CHC(C)C(CH₃)CO* → CCC(CH₃)CO* + CH* on Ru(101̄5) by optB88-vdW//rev-vdW-DF2 (remark: not checked against measurements) → reaction energy (each species adsorbed separately) -0.12 eV